tetragonal Sc$_{4}$GaS$_{3}$ [I4/mmm, #139] / r²SCAN / number of 3p electrons per sulfur atom in filled states: 4.8 / occupied S 3p band center relative to the Fermi level: -5.12 eV
YRuGa3 [Pm-3m] / r²SCAN / number of 4d electrons per yttrium atom in filled states: 2.3 / occupied Y 4d band center relative to the Fermi level: -2.65 eV / number of 4d electrons per ruthenium atom in filled states: 7.4 / occupied Ru 4d band center relative to the Fermi level: -2.08 eV / number of 4s electrons per gallium atom in filled states: 1.0 / occupied Ga 4s band center relative to the Fermi level: -6.63 eV
tetragonal CH$_{5}$B$_{9}$Br$_{5}$Cs [P4/nmm, #129] / r2SCAN+rVV10 / number of 5p electrons per cesium atom in filled states: 6.0 / cesium 5p band centre (filled states only, valence band top at zero): -6.99 eV / number of 2p electrons per boron atom in filled states: 2.3 / number of 2p electrons per carbon atom in filled states: 3.3 / number of 1s electrons per hydrogen atom in filled states: 0.9 / hydrogen 1s band centre (filled states only, valence band top at zero): -3.78 eV
orthorhombic Ac$_{3}$NpN$_{4}$ [Pmn2$_{1}$, #31] / r²SCAN / number of 6d electrons per actinium atom in filled states: 1.4 / occupied Ac 6d band center relative to the Fermi level: -3.02 eV / number of 5f electrons per actinium atom in filled states: 0.3 / occupied Ac 5f band center relative to the Fermi level: -2.81 eV / number of 6d electrons per neptunium atom in filled states: 1.8 / occupied Np 6d band center relative to the Fermi level: -3.09 eV
tetragonal Ba$_{2}$Rh$_{4}$SnSb$_{3}$ [P-4m2, #115] / r²SCAN / number of 5p electrons per tin atom in filled states: 2.7 / occupied Sn 5p band center relative to the Fermi level: -2.94 eV / number of 5s electrons per antimony atom in filled states: 1.6 / occupied Sb 5s band center relative to the Fermi level: -9.87 eV / number of 5p electrons per antimony atom in filled states: 3.6 / occupied Sb 5p band center relative to the Fermi level: -3.44 eV
monoclinic Tl$_{2}$Ce$_{2}$PaS$_{6}$ [C2/m, #12] / r2SCAN+rVV10 / number of 6s electrons per thallium atom in filled states: 1.9 / thallium 6s band centre (filled states only, valence band top at zero): -5.51 eV / number of 6p electrons per thallium atom in filled states: 0.8 / number of 5d electrons per cerium atom in filled states: 1.7 / number of 4f electrons per cerium atom in filled states: 1.2 / cerium 4f band centre (filled states only, valence band top at zero): -0.60 eV
orthorhombic Mg$_{3}$Pt$_{2}$Si$_{2}$ [Pbcm, #57] / r²SCAN / number of 5d electrons per platinum atom in filled states: 9.2 / occupied Pt 5d band center relative to the Fermi level: -4.65 eV / number of 3p electrons per silicon atom in filled states: 3.5 / occupied Si 3p band center relative to the Fermi level: -3.96 eV
tetragonal WPd$_{8}$ [I4/mmm, #139] / r²SCAN / number of 5d electrons per tungsten atom in filled states: 4.5 / occupied W 5d band center relative to the Fermi level: -3.68 eV / number of 4d electrons per palladium atom in filled states: 9.2 / occupied Pd 4d band center relative to the Fermi level: -2.97 eV
Rb3CmV2O8 [P-3m1] / r²SCAN / number of 3d electrons per vanadium atom in filled states: 3.0 / vanadium 3d band centre (filled states only, valence band top at zero): -3.49 eV / number of 2p electrons per oxygen atom in filled states: 4.9 / oxygen 2p band centre (filled states only, valence band top at zero): -2.44 eV
monoclinic CeInSn$_{2}$Br$_{8}$ [P2/m, #10] / r2SCAN+U / number of 5d electrons per cerium atom in filled states: 1.6 / number of 4f electrons per cerium atom in filled states: 1.2 / cerium 4f band centre (filled states only, valence band top at zero): -0.53 eV / number of 5s electrons per indium atom in filled states: 1.9 / indium 5s band centre (filled states only, valence band top at zero): -2.39 eV / number of 5p electrons per indium atom in filled states: 0.8
nepheline (KNa$_{3}$Al$_{4}$Si$_{4}$O$_{16}$) / r²SCAN / number of 2p electrons per oxygen atom in filled states: 5.2 / oxygen 2p band centre (filled states only, valence band top at zero): -2.21 eV
rhombohedral MgMn$_{2}$(BO$_{3}$)$_{2}$ [R-3, #148] / r2SCAN+U / number of 3d electrons per manganese atom in filled states: 5.2 / manganese 3d band centre (filled states only, valence band top at zero): -2.35 eV / number of 2p electrons per boron atom in filled states: 1.0 / boron 2p band centre (filled states only, valence band top at zero): -5.52 eV / number of 2p electrons per oxygen atom in filled states: 5.1 / oxygen 2p band centre (filled states only, valence band top at zero): -3.86 eV
cristobalite-like BPO$_{4}$ / r²SCAN / number of 2p electrons per boron atom in filled states: 1.1 / boron 2p band centre (filled states only, valence band top at zero): -6.25 eV / number of 3p electrons per phosphorus atom in filled states: 1.1 / phosphorus 3p band centre (filled states only, valence band top at zero): -5.55 eV / number of 2p electrons per oxygen atom in filled states: 5.0 / oxygen 2p band centre (filled states only, valence band top at zero): -2.79 eV
triclinic Rh$_{7}$Pt$_{4}$Ga [P-1, #2] / r²SCAN / number of 4p electrons per gallium atom in filled states: 2.2 / occupied Ga 4p band center relative to the Fermi level: -4.29 eV
orthorhombic La$_{5}$RuSi$_{2}$ [Pbam, #55] / r²SCAN / number of 5d electrons per lanthanum atom in filled states: 2.1 / occupied La 5d band center relative to the Fermi level: -1.75 eV / number of 4f electrons per lanthanum atom in filled states: 0.2 / occupied La 4f band center relative to the Fermi level: -1.45 eV / number of 4d electrons per ruthenium atom in filled states: 7.4 / occupied Ru 4d band center relative to the Fermi level: -2.23 eV
monoclinic Ge$_{14}$Si$_{17}$P [Pm, #6] / r²SCAN / number of 3p electrons per phosphorus atom in filled states: 3.5 / occupied P 3p band center relative to the Fermi level: -6.01 eV
tetragonal RhPt$_{3}$ [I4/mmm, #139] / r²SCAN / number of 4d electrons per rhodium atom in filled states: 8.2 / occupied Rh 4d band center relative to the Fermi level: -2.73 eV / number of 5d electrons per platinum atom in filled states: 8.9 / occupied Pt 5d band center relative to the Fermi level: -3.55 eV
orthorhombic Zr$_{2}$Ni$_{3}$Si$_{5}$ [Ibam, #72] / r²SCAN / number of 4d electrons per zirconium atom in filled states: 3.3 / occupied Zr 4d band center relative to the Fermi level: -3.29 eV / number of 3d electrons per nickel atom in filled states: 8.9 / occupied Ni 3d band center relative to the Fermi level: -3.47 eV / number of 3p electrons per silicon atom in filled states: 2.9 / occupied Si 3p band center relative to the Fermi level: -5.17 eV
B1 CdS / r²SCAN / number of 4d electrons per cadmium atom in filled states: 10 / cadmium 4d band centre (filled states only, valence band top at zero): -7.87 eV / number of 3p electrons per sulfur atom in filled states: 5.2 / sulfur 3p band centre (filled states only, valence band top at zero): -2.18 eV
cubic U$_{3}$Pt$_{3}$Sb$_{4}$ [I-43d, #220] / r²SCAN / number of 5s electrons per antimony atom in filled states: 1.5 / antimony 5s band centre (filled states only, valence band top at zero): -9.50 eV / number of 5p electrons per antimony atom in filled states: 3.3 / antimony 5p band centre (filled states only, valence band top at zero): -2.99 eV
monoclinic Ba$_{2}$PtSn$_{2}$ [C2/m, #12] / r²SCAN / number of 5p electrons per barium atom in filled states: 6.0 / occupied Ba 5p band center relative to the Fermi level: -13.95 eV / number of 5d electrons per platinum atom in filled states: 9.2 / occupied Pt 5d band center relative to the Fermi level: -3.08 eV / number of 5s electrons per tin atom in filled states: 1.6 / occupied Sn 5s band center relative to the Fermi level: -7.12 eV
tetragonal CaNiGa$_{3}$Ge [I4mm, #107] / r²SCAN / number of 3d electrons per nickel atom in filled states: 8.9 / occupied Ni 3d band center relative to the Fermi level: -2.37 eV / number of 4s electrons per gallium atom in filled states: 1.2 / occupied Ga 4s band center relative to the Fermi level: -6.44 eV / number of 4p electrons per gallium atom in filled states: 2.2 / occupied Ga 4p band center relative to the Fermi level: -3.70 eV
Sc3Ni2Ir [P4/mmm] / r²SCAN / number of 3d electrons per scandium atom in filled states: 1.9 / occupied Sc 3d band center relative to the Fermi level: -2.48 eV / number of 3d electrons per nickel atom in filled states: 8.9 / occupied Ni 3d band center relative to the Fermi level: -2.09 eV / number of 5d electrons per iridium atom in filled states: 8.1 / occupied Ir 5d band center relative to the Fermi level: -3.16 eV
V2MoIn [P4/mmm] / r²SCAN / number of 3d electrons per vanadium atom in filled states: 3.9 / occupied V 3d band center relative to the Fermi level: -1.77 eV / number of 4d electrons per molybdenum atom in filled states: 5.4 / occupied Mo 4d band center relative to the Fermi level: -2.47 eV / number of 5s electrons per indium atom in filled states: 1.1 / occupied In 5s band center relative to the Fermi level: -6.48 eV